First-principles data

crystal & space group & system & theory & result \\
\hline
Mn4RhCo3 & I4/mmm & (100) surface, 8.1 Å film & BEEF-vdW & net moment 2.33 μB per atom \\
LiGaSi2O6 & C2/c & (001) surface, 5.0 Å film & HSE06 & computed band gap 3.61 eV \\